Computed values

According to DFT (r2SCAN), a Zn atom (with a share of the trapped electrons; neighbours O at 2.05, 2.16, 2.17 and 2.24 Å; nearest metal Ga at 2.58 Å; 1.93 Å from the defect) at an O vacancy (charge 0; the missing O was bonded to 2 Ga and 1 Zn; nearest metals Ga at 1.3 Å, Zn at 1.9 Å, Ga at 2.5 Å, Ga at 3.1 Å and Zn at 3.4 Å) in amorphous InGaZnO4 (remark: not checked against measurements; a learned potential made the glass; with the core hole its sign may differ) has an initial-state Zn 1s binding energy relative to the average for zinc in the defect-free film of 0.15 eV and a Zn 1s binding energy shift in the initial-state approximation, relative to the same atom without the defect of 0.56 eV.
According to optB88-vdW//rev-vdW-DF2, SiI3CH2CHCH2 adsorbed on Si-terminated MnP-type RhSi(011) (axes b < a < c) (remark: the same calculation in rev-vdW-DF2 missed its lab check on binding energies) has a harmonic-oscillator adsorption free energy at 10 Pa, 200 °C of 0.00 eV, a harmonic-oscillator adsorption free energy at 10 Pa, 300 °C of 0.33 eV and a harmonic-oscillator adsorption free energy at 10 Pa, 400 °C of 0.65 eV.
At the HSE06 + Boltzmann transport with a constant mean free path level, orthorhombic CaPtSi (calcium platinum silicide) (Pnma) (DFT-r2SCAN optimised structure, b0 < a0 < c0) (remark: not checked against measurements) shows a transverse orbital magnetoresistance Δρ/ρ at Bλ = 100 T nm (averaged over three axes) of 1.7 %, a transverse orbital magnetoresistance Δρ/ρ at Bλ = 1000 T nm (averaged over three axes) of 37 %, a longitudinal orbital magnetoresistance Δρ/ρ at Bℓ = 100 T nm, averaged over three axes of 0.76 % and a longitudinal orbital magnetoresistance Δρ/ρ at Bℓ = 1000 T nm, averaged over three axes of 17 %.
At the ωB97M-V//ωB97X-D3(BJ) level, the gas-phase dissociative ionization e⁻ + SiF2(OSiMe3) → SiF2⁺ + OSiMe3 + 2 e⁻ (remark: not checked against measurements) shows a 0 K thermochemical limit for the reaction of 14.28 eV.